Simulation summary

MgHf2O5 (space group Cmcm), (010) surface, 10.4 Å film / PBEsol / theoretical smallest direct gap: 3.514 eV
rhombohedral ordered Ga0.5Al1.5O3 (space group R3), N_O defect (site 1 of 2), site fraction 1/24 / PBE+D3(BJ) (remark: doubtful: it includes the strain energy of another functional's geometry) / substitution energy: 5.11 eV